{"compound": "LaNiBi", "space_group": "No. 216", "method": "r²SCAN", "me* [m_e]": 0.54}
{"compound": "EuSnSeTe", "space_group": "No. 166", "method": "HSE", "maximum site-projected spin moment [μ_B]": 6.938}
{"compound": "Sr3BiBr3", "space_group": "No. 221", "method": "r²SCAN", "formation energy per atom [eV atom⁻¹]": -2.04}
{"compound": "MgCd3HgTe5", "space_group": "R3m", "method": "PET-OMat-S+D3(BJ) (machine-learned potential)", "remark": "without LO-TO splitting", "highest Γ-point phonon frequency [cm⁻¹]": 265}
{"compound": "Ti3Si4C7", "space_group": "No. 160", "system": "biaxially strained by -2% in the (10-10) plane", "method": "r²SCAN", "E_strained − E_unstrained [meV atom⁻¹]": 12.92, "average in-plane stress (tensile positive) [GPa]": -9.220}
{"compound": "ordered LaGa0.5Al0.5", "space_group": "No. 160", "method": "rVV10", "lowest zone-center optical phonon frequency (negative if imaginary) [cm⁻¹]": 91.51}
{"compound": "TaRu5Si4", "space_group": "No. 123", "method": "GGA-PBEsol", "formation energy per atom [eV atom⁻¹]": -0.66}
{"compound": "InGa2TeSSe", "space_group": "No. 8", "method": "rVV10", "formation energy per atom [eV atom⁻¹]": -0.46}
{"compound": "stannite-type Cu2HgSnTe4", "observed": "a = 6.162 Å (tetragonal), density = 6.66 g/cm³ (tetragonal, directly measured density)", "method": "r²SCAN", "cell length a [Å]": 6.258, "length of lattice vector c [Å]": 12.37, "mass density [g/cm3]": 6.559, "⟨dNN⟩ [Å]": 2.644, "minimum first-shell coordination distance d_min of Hg [Å]": 2.847, "longest Hg–neighbour distance in the first coordination sphere [Å]": 2.847}
{"compound": "InAl2GaAsSb3", "space_group": "No. 6", "method": "GGA-PBEsol", "remark": "without LO-TO splitting", "highest Γ-point phonon frequency [cm⁻¹]": 322}
{"compound": "AgZn3", "space_group": "No. 139", "system": "with the lattice vectors of PdZn3", "method": "optB86b-vdW", "remark": "doubtful", "⟨vF⟩ [10⁵ m/s]": 10.91}
{"compound": "MgYRhCu", "space_group": "No. 216", "method": "PET-OMat-S (machine-learned potential)", "V/N [Å^3/atom]": 18.2}